When ScAu$_2$ intermetallic (I4/mmm) is calculated with DFT (PBE), the atomic volume is 18.7 A^3/atom.